{"compound": "AlCu11", "space_group": "C2/m, No. 12", "method": "r2SCAN+rVV10", "average DOS within approximately ±0.4 eV of the Fermi level [states/eV per atom]": 0.285}
{"compound": "Fe4PdPtB4", "space_group": "P4/m, No. 83", "system": "magnetic moments reversed on every other (001) plane", "method": "r2SCAN meta-GGA", "average DOS within approximately ±0.4 eV of the Fermi level [states/eV per atom]": 0.576, "max. atomic spin moment ms [μB]": 2.726, "energy relative to the ferromagnetically initialized state [meV per Fe atom]": 14.85}
{"compound": "NdRh6Ge4", "space_group": "P-6m2, No. 187", "system": "4 GPa", "method": "LDA (VWN)", "average DOS within approximately ±0.4 eV of the Fermi level [states/eV per atom]": 1.947}
{"compound": "TaTi3SiC2", "space_group": "Cmcm, No. 63", "method": "DFT (PBEsol)", "average DOS within approximately ±0.4 eV of the Fermi level [states/eV per atom]": 0.405, "Hill shear modulus [GPa]": 122.0, "Hill-averaged Young's modulus [GPa]": 306.9, "νH": 0.257, "polycrystalline longitudinal sound velocity [km/s]": 7.253, "polycrystalline transverse sound velocity [km/s]": 4.146}
{"compound": "Cu2ZnGeSTe3", "space_group": "Amm2, No. 38", "method": "r2SCAN meta-GGA", "average DOS within approximately ±0.4 eV of the Fermi level [states/eV per atom]": 0.326}
{"compound": "TiSb4", "space_group": "Ibam", "method": "DFT (PBEsol)", "average DOS within approximately ±0.4 eV of the Fermi level [states/eV per atom]": 0.564}
{"compound": "U4Te3O4", "space_group": "I4/mmm, No. 139", "method": "PBEsol+U", "remark": "doubtful", "average DOS within approximately ±0.4 eV of the Fermi level [states/eV per atom]": 0.604, "spin polarization near EF [%]": 88.87}
{"compound": "Si2SbTe2Se", "space_group": "Pm, No. 6", "method": "optB88-vdW", "average DOS within approximately ±0.4 eV of the Fermi level [states/eV per atom]": 0.251}
{"compound": "Ta6Pt7", "space_group": "R-3m, No. 166", "method": "N12", "average DOS within approximately ±0.4 eV of the Fermi level [states/eV per atom]": 0.805}
{"compound": "Mo3VS2Se6", "space_group": "Pm, No. 6", "method": "rev-vdW-DF2", "average DOS within approximately ±0.4 eV of the Fermi level [states/eV per atom]": 0.323}
{"compound": "Mg2Pd5Ag3Au2", "space_group": "Cm, No. 8", "system": "5 GPa", "method": "HSE06 hybrid DFT", "average DOS within approximately ±0.4 eV of the Fermi level [states/eV per atom]": 0.245}
{"compound": "TiCoNiAl", "space_group": "P4222, No. 93", "method": "r2SCAN meta-GGA", "average DOS within approximately ±0.4 eV of the Fermi level [states/eV per atom]": 0.744}